## AgPO3 [P21/c]
r²SCAN shifted to the HSE06 gap results
direct absorption edge (α = 1 μm⁻¹): 4.59 eV
theoretical offset of the absorption onset above the band gap: 0.77 eV
direct absorption edge (α = 10 μm⁻¹): 6.95 eV
optical absorption coefficient for vertical transitions at a wavelength of 589 nm: 0.00 per μm
theoretical maximum power conversion efficiency of a 0.5 μm thick solar cell from direct absorption: 0.0 %

## Rb2GeOSeS [C2/m]
r²SCAN+rVV10 shifted to the HSE06 gap results
direct absorption edge (α = 1 μm⁻¹): 3.83 eV
theoretical offset of the absorption onset above the band gap: 0.21 eV
direct absorption edge (α = 10 μm⁻¹): 4.86 eV
optical absorption coefficient for vertical transitions at a wavelength of 589 nm: 0.00 per μm
theoretical maximum power conversion efficiency of a 0.5 μm thick solar cell from direct absorption: 0.3 %

## C10H10N2O8S2Zn [P-1]
r²SCAN+rVV10 shifted to the HSE06 gap results
direct absorption edge (α = 1 μm⁻¹): 3.92 eV
theoretical offset of the absorption onset above the band gap: 0.01 eV
direct absorption edge (α = 10 μm⁻¹): 4.21 eV
optical absorption coefficient for vertical transitions at a wavelength of 589 nm: 0.00 per μm
theoretical maximum power conversion efficiency of a 0.5 μm thick solar cell from direct absorption: 0.1 %

## PbGa2S4 [Fddd]
r²SCAN shifted to the HSE06 gap results
direct absorption edge (α = 1 μm⁻¹): 3.40 eV
theoretical offset of the absorption onset above the band gap: 0.17 eV
direct absorption edge (α = 10 μm⁻¹): 3.72 eV
optical absorption coefficient for vertical transitions at a wavelength of 589 nm: 0.00 per μm
theoretical maximum power conversion efficiency of a 0.5 μm thick solar cell from direct absorption: 1.6 %

## plutonium oxyfluoride [P4/nmm]
r²SCAN shifted to the HSE06 gap results
direct absorption edge (α = 1 μm⁻¹): 3.11 eV
theoretical offset of the absorption onset above the band gap: 0.08 eV
direct absorption edge (α = 10 μm⁻¹): 3.59 eV
optical absorption coefficient for vertical transitions at a wavelength of 589 nm: 0.00 per μm
theoretical maximum power conversion efficiency of a 0.5 μm thick solar cell from direct absorption: 3.0 %

## Cs5PmO4 [Pmmn]
r²SCAN+rVV10 shifted to the HSE06 gap results
remark: 4f levels left out
direct absorption edge (α = 1 μm⁻¹): 3.87 eV
theoretical offset of the absorption onset above the band gap: 0.98 eV
direct absorption edge (α = 10 μm⁻¹): 4.54 eV
optical absorption coefficient for vertical transitions at a wavelength of 589 nm: 0.00 per μm
theoretical maximum power conversion efficiency of a 0.5 μm thick solar cell from direct absorption: 0.6 %

## SrBF10P [P-62m]
r²SCAN shifted to the HSE06 gap results
direct absorption edge (α = 1 μm⁻¹): 11.00 eV
theoretical offset of the absorption onset above the band gap: 0.88 eV
direct absorption edge (α = 10 μm⁻¹): 11.57 eV
optical absorption coefficient for vertical transitions at a wavelength of 589 nm: 0.00 per μm
theoretical maximum power conversion efficiency of a 0.5 μm thick solar cell from direct absorption: 0.0 %

## C7H13Cl2N3OPt [P-1]
r²SCAN+rVV10 shifted to the HSE06 gap results
direct absorption edge (α = 1 μm⁻¹): 4.21 eV
theoretical offset of the absorption onset above the band gap: 0.04 eV
direct absorption edge (α = 10 μm⁻¹): 4.26 eV
optical absorption coefficient for vertical transitions at a wavelength of 589 nm: 0.00 per μm
theoretical maximum power conversion efficiency of a 0.5 μm thick solar cell from direct absorption: 0.0 %

## AlCsP2TeS6 [C2]
r²SCAN+rVV10 shifted to the HSE06 gap results
direct absorption edge (α = 1 μm⁻¹): 3.08 eV
theoretical offset of the absorption onset above the band gap: 0.21 eV
direct absorption edge (α = 10 μm⁻¹): 3.22 eV
optical absorption coefficient for vertical transitions at a wavelength of 589 nm: 0.00 per μm
theoretical maximum power conversion efficiency of a 0.5 μm thick solar cell from direct absorption: 3.3 %

## CsHfON [Pca21]
r²SCAN shifted to the HSE06 gap results
direct absorption edge (α = 1 μm⁻¹): 4.79 eV
theoretical offset of the absorption onset above the band gap: 0.45 eV
direct absorption edge (α = 10 μm⁻¹): 4.97 eV
optical absorption coefficient for vertical transitions at a wavelength of 589 nm: 0.00 per μm
theoretical maximum power conversion efficiency of a 0.5 μm thick solar cell from direct absorption: 0.0 %

## C8H8Cl4N4Zn [Cmcm]
r²SCAN+rVV10 shifted to the HSE06 gap results
direct absorption edge (α = 1 μm⁻¹): 4.08 eV
theoretical offset of the absorption onset above the band gap: 0.08 eV
direct absorption edge (α = 10 μm⁻¹): 4.17 eV
optical absorption coefficient for vertical transitions at a wavelength of 589 nm: 0.00 per μm
theoretical maximum power conversion efficiency of a 0.5 μm thick solar cell from direct absorption: 0.0 %

## orthorhombic lead chromate
r²SCAN shifted to the HSE06 gap results
direct absorption edge (α = 1 μm⁻¹): 3.09 eV
theoretical offset of the absorption onset above the band gap: 0.17 eV
direct absorption edge (α = 10 μm⁻¹): 3.37 eV
optical absorption coefficient for vertical transitions at a wavelength of 589 nm: 0.00 per μm
theoretical maximum power conversion efficiency of a 0.5 μm thick solar cell from direct absorption: 3.8 %

## C11H15ClN4 [P2_1]
r²SCAN+rVV10 shifted to the HSE06 gap results
direct absorption edge (α = 1 μm⁻¹): 5.42 eV
theoretical offset of the absorption onset above the band gap: 0.00 eV
direct absorption edge (α = 10 μm⁻¹): 5.98 eV
optical absorption coefficient for vertical transitions at a wavelength of 589 nm: 0.00 per μm
theoretical maximum power conversion efficiency of a 0.5 μm thick solar cell from direct absorption: 0.0 %

## YCrWO6 [Pna21]
r²SCAN+U shifted to the HSE06 gap results
direct absorption edge (α = 1 μm⁻¹): 3.79 eV
theoretical offset of the absorption onset above the band gap: 0.23 eV
direct absorption edge (α = 10 μm⁻¹): 4.19 eV
optical absorption coefficient for vertical transitions at a wavelength of 589 nm: 0.00 per μm
theoretical maximum power conversion efficiency of a 0.5 μm thick solar cell from direct absorption: 0.3 %

## C12H10CdN6O3 [P-1]
r²SCAN+rVV10 shifted to the HSE06 gap results
direct absorption edge (α = 1 μm⁻¹): 4.12 eV
theoretical offset of the absorption onset above the band gap: 0.09 eV
direct absorption edge (α = 10 μm⁻¹): 4.12 eV
optical absorption coefficient for vertical transitions at a wavelength of 589 nm: 0.00 per μm
theoretical maximum power conversion efficiency of a 0.5 μm thick solar cell from direct absorption: 0.0 %

## C16H13IN2S [P-1]
r²SCAN+rVV10 shifted to the HSE06 gap results
direct absorption edge (α = 1 μm⁻¹): 3.55 eV
theoretical offset of the absorption onset above the band gap: 0.09 eV
direct absorption edge (α = 10 μm⁻¹): 3.98 eV
optical absorption coefficient for vertical transitions at a wavelength of 589 nm: 0.00 per μm
theoretical maximum power conversion efficiency of a 0.5 μm thick solar cell from direct absorption: 1.0 %